Calculated properties

compound	space group	case	method	energy relative to the unstrained cell [meV/atom]	uniaxial stress, positive in tension [GPa]
Al10WTa	P312, no. 149	-2.4% uniaxial strain along [11-20]	PBE	5.654	-4.725